DFT results

At the DFT-r2SCAN level, MgNi2O3 (space group Cmmm, #65) (on the lattice of MgCu2O3) shows a density of states within about 0.2 eV of the Fermi energy of 0.487 states/eV per atom, a spin polarization around the Fermi energy of -42.01 % and a largest single-site spin moment (m_max) of 0.773 μ_B. At the EAM (force field) level, Co2Pb3 (space group P-3m1, #164) (remark: doubtful: it relaxed to a cell whose proportions differ from the given one's by over 8%) shows a V/N of 23 Å3/atom. At the MS-B86bl level, W2Sn3S3Se7 (space group P3m1, #156) (remark: doubtful: it includes the strain energy of another functional's geometry) shows a formation energy per atom of -0.2 eV per atom. According to DFT (LDA), VCu2 (space group Immm, #71) has a calculated band gap E_g of 0.0 eV.